Crystal  Case  Theory  Remark  Result
a-InGaZnO (In:Ga:Zn = 10:1:1)  O atom (bonded to 4 In at 2.15 to 2.42 Å), defect-free quenched configuration #3  HSE06 on r²SCAN geometries  such values missed their lab check; a learned potential made the glass  ¹⁷O quadrupolar coupling constant C_Q 3.19 MHz
a-InGaZnO (In:Ga:Zn = 1:1:2)  O atom (bonded to 2 In and 2 Zn at 1.93 to 2.22 Å), defect-free quenched configuration #2  HSE06 on r²SCAN geometries  such values missed their lab check; a learned potential made the glass  ¹⁷O quadrupolar coupling constant C_Q -1.62 MHz
amorphous indium zinc oxide with an atomic In:Zn ratio of 1:3  O atom (bonded to 1 In and 3 Zn at 2.00 to 2.16 Å), defect-free quenched configuration #1  r²SCAN with semicore states  such values missed their lab check; a learned potential made the glass; the sign means little, as η is near 1  ¹⁷O quadrupolar coupling constant C_Q 1.85 MHz
amorphous In-Ga-Zn oxide (In:Ga:Zn = 2:1:2)  O atom (bonded to 1 Ga and 2 Zn at 1.82 to 1.95 Å), defect-free, quenched sample 2  r²SCAN with semicore states  such values missed their lab check; a learned potential made the glass  ¹⁷O quadrupolar coupling constant C_Q 4.90 MHz
reduced-density amorphous InGaZnO₄ (ρ = 5.53 g cm⁻³)  O atom (bonded to 1 In and 3 Zn; 2.58 Å from the defect) at an O vacancy holding one H (charge -1; as H on metal; the missing O was bonded to 1 Ga and 2 Zn; nearest metals Ga at 1.6 Å, Zn at 2.4 Å, Zn at 2.8 Å, Zn at 3.3 Å and Ga at 3.3 Å)  HSE06 on r²SCAN geometries  such values missed their lab check; a learned potential made the glass; metals trap two of the electrons, and in HSE06 such forms are almost never as stable as charge +1; the sign means little, as η is near 1  ¹⁷O quadrupolar coupling constant C_Q -3.86 MHz
a-InGaZnO (In:Ga:Zn = 1:1:4)  O atom (bonded to 1 In and 3 Zn; 3.95 Å from the defect) at interstitial H (charge -1; as a hydroxyl; nearest metals Zn at 2.4 Å, Zn at 2.5 Å, Ga at 2.5 Å, Ga at 2.8 Å and In at 3.2 Å)  r²SCAN  such values missed their lab check; a learned potential made the glass; it may ionize in a larger cell; metals trap two of the electrons, and in HSE06 such forms are almost never as stable as charge +1; includes a lasting rearrangement of the glass  ¹⁷O quadrupolar coupling constant C_Q -1.69 MHz; quadrupolar asymmetry parameter ηQ 0.49
amorphous Ga2O3  O atom (bonded to 3 Ga; 3.56 Å from the defect) at interstitial H (charge +1; as a hydroxyl; nearest metals Ga at 2.4 Å, Ga at 2.4 Å, Ga at 2.7 Å, Ga at 2.7 Å and Ga at 2.7 Å)  LAK on r²SCAN geometries  such values missed their lab check; a learned potential made the glass  ¹⁷O quadrupolar coupling constant C_Q 6.05 MHz
amorphous In-Ga-Zn oxide (In:Ga:Zn = 5:1:6)  O atom (bonded to 3 In and 1 Zn; 3.32 Å from the defect) at interstitial H (charge -1; as H on metal; nearest metals Zn at 1.7 Å, Zn at 1.8 Å, In at 2.6 Å, In at 2.9 Å and Ga at 3.0 Å)  r²SCAN  such values missed their lab check; a learned potential made the glass; usually not the lowest form at this charge  ¹⁷O quadrupolar coupling constant C_Q -2.54 MHz; quadrupolar asymmetry parameter ηQ 0.73
a-InGaZnO (In:Ga:Zn = 4:2:3)  O atom (bonded to 2 In and 2 Zn; 3.26 Å from the defect) at an O vacancy (charge 0; the missing O was bonded to 3 In and 1 Zn; nearest metals In at 1.7 Å, In at 2.1 Å, Zn at 2.4 Å, In at 2.7 Å and Zn at 3.1 Å)  LAK on r²SCAN geometries  such values missed their lab check; a learned potential made the glass; it may ionize in a larger cell  ¹⁷O quadrupolar coupling constant C_Q 2.12 MHz
a-InGaZnO (In:Ga:Zn = 1:3:6)  O atom (bonded to 1 In, 1 Ga and 2 Zn; 3.37 Å from the defect) at an O vacancy (charge 0; the missing O was bonded to 1 Ga and 3 Zn; nearest metals Zn at 1.5 Å, Ga at 1.5 Å, Zn at 2.0 Å, Zn at 2.3 Å and Zn at 3.4 Å)  r²SCAN  such values missed their lab check; a learned potential made the glass  ¹⁷O quadrupolar coupling constant C_Q -3.20 MHz; quadrupolar asymmetry parameter ηQ 0.71
a-InGaZnO (In:Ga:Zn = 3:1:2)  O atom (bonded to 1 In, 1 Ga and 2 Zn; 2.76 Å from the defect) at interstitial H (charge +1; as a hydroxyl; nearest metals Zn at 2.3 Å, Zn at 2.4 Å, In at 2.6 Å, In at 2.6 Å and In at 2.8 Å)  HSE06 on r²SCAN geometries  such values missed their lab check; a learned potential made the glass  ¹⁷O quadrupolar coupling constant C_Q -2.81 MHz
amorphous indium gallium oxide with an atomic In:Ga ratio of 1:1  O atom (bonded to 2 In and 2 Ga; 3.09 Å from the defect) at interstitial H (charge -1; as H on metal; nearest metals In at 1.8 Å, Ga at 2.1 Å, In at 2.3 Å, Ga at 3.3 Å and In at 3.4 Å)  HSE06 on r²SCAN geometries  such values missed their lab check; a learned potential made the glass; usually not the lowest form at this charge  ¹⁷O quadrupolar coupling constant C_Q -1.59 MHz
a-InGaZnO (In:Ga:Zn = 1:2:1)  O atom (of a hydroxyl; neighbours Ga at 1.85 Å (which has 4 O), In at 2.13 Å (5 O); H at 0.999 Å; 1.0 Å from the defect) at interstitial H (charge -1; as a hydroxyl; nearest metals Ga at 2.5 Å, Ga at 2.6 Å, Ga at 2.6 Å, In at 2.7 Å and Ga at 3.4 Å)  LAK on r²SCAN geometries  such values missed their lab check; a learned potential made the glass; metals trap two of the electrons, and in HSE06 such forms are almost never as stable as charge +1; includes a lasting rearrangement of the glass; the sign means little, as η is near 1  ¹⁷O quadrupolar coupling constant C_Q 5.07 MHz; quadrupolar asymmetry parameter ηQ 0.95
a-InGaZnO (In:Ga:Zn = 5:1:3)  O atom (bonded to 2 In and 1 Ga at 1.85 to 2.12 Å), defect-free quenched configuration #4  HSE06 on r²SCAN geometries  such values missed their lab check; a learned potential made the glass  ¹⁷O quadrupolar coupling constant C_Q 6.28 MHz